At the PET-OMat-S (machine-learned potential) level, ZrCr6Ge6 (P6/mmm) shows a G_Hill of 102.1 GPa, a Young's modulus (Voigt–Reuss–Hill average) of 252.2 GPa, a c11 of 276.5 GPa, a c12 of 88.89 GPa, a c13 of 88.90 GPa and a c33 of 350.5 GPa.